DFT results

CaMg2As2 (P-3m1) by DFT (r2SCAN) → E_form -1.14 eV per atom